Simulation summary

DFT-r2SCAN run on Mg3Pb5S8 (#38), neutral S-site vacancy (V_S) (site 2 of 6), 32-atom cell, μi = μi(pure element) finished: defect formation energy = 2.86 eV
DFT-PBEsol run on Ti3SnC (#221) finished: average volume per atom = 14.8 A^3/atom
DFT-PBEsol run on Ir3Ni (P4/mmm) finished: electronic DOS in a window of about ±0.2 eV centered on the Fermi energy = 1.095 states/eV per atom, average band velocity magnitude at EF = 4.076 10⁵ m/s, VRH shear modulus G = 197.2 GPa, Hill-averaged Young's modulus = 496.4 GPa, elastic constant C11 = 642.4 GPa, elastic constant C12 = 175.9 GPa
SOGGA run on CaFe2Al3 (#63), neutral Ca-site vacancy (V_Ca), 24-atom cell, μi = μi(pure element) (remark: doubtful: it includes the strain energy of another functional's geometry) finished: defect formation energy = 2.63 eV